[HISS] monoclinic Mn2O4V [C2/m, no. 12] (remark: not the ground state): magnetic moment = 1.6 μB per atom
[DD-r2SCANH] wurtzite beryllium selenide: computed band gap = 4.5 eV; vs measured: BeSe (F-43m): band gap = 4.2 eV
[r²SCAN] orthorhombic BCuHg2S2Se2 [Pmn21, no. 31]: electron effective mass = 0.08 electron masses
[rev-vdW-DF2] ZnSiN2 [R3m]: volume = 11 Å³ per atom
[PET-OMat-S (machine-learned potential)] PbSi2CGe2 [P3m1], +2% biaxial strain in the (11-20) plane (remark: without LO-TO splitting): highest zone-center phonon = 680 cm⁻¹
[r²SCAN] triclinic AlAs2Ga4N3 [P1, no. 1]: formation energy = -0.5 eV per atom
[GGA-PBEsol] orthorhombic AgBr4Cu2K [I222, no. 23]: formation energy = -0.7 eV per atom
[GGA-PBEsol] cubic Ca6O8Sn [Fm-3m, no. 225]: lowest optical phonon at the zone centre (negative if imaginary) = 124.2 cm⁻¹, mean electronic relative permittivity = 3.641, mean lattice thermal conductivity at 300 K = 7.856 W/(m K), mean lattice thermal conductivity at 300 K with a single isotope of each element = 7.946 W/(m K), long-wavelength refractive index (mean over directions) = 1.908, birefringence (extraordinary less ordinary index) = 0.000